Compound & Space group & Theory & Remark & Energy of mixing ΔE$_{mix}$ (reference states: Zr$_2$VCo$_3$ and Zr$_2$VCu$_3$, both in space group R-3m) [meV per atom] \\
\hline
Zr2VCo2Cu & C2/m & LAK & doubtful: it includes the strain energy of another functional's geometry & 55.13 \\